Ba5ZnIn2 (space group Pbam) was studied in DFT-PBEsol, where its Debye temperature from elastic constants equals 140.4 K.
orthorhombic YPt2Ge (space group Pnma) was studied in DFT-PBEsol, where its Debye temperature from elastic constants equals 269.4 K.